According to rev-vdW-DF2, the C(CH$_2$CH$_3$)CH$_2$CH$_2$CH$_2$CH$_2$ ring adsorbed on Mo(110) has a shortest bond from adsorbate C to surface Mo of 2.36 Å, a shortest bond from adsorbate H to surface Mo of 1.95 Å, a longest C-C bond length within the adsorbate of 1.55 Å and a C-H bond length within the adsorbate of 1.20 Å.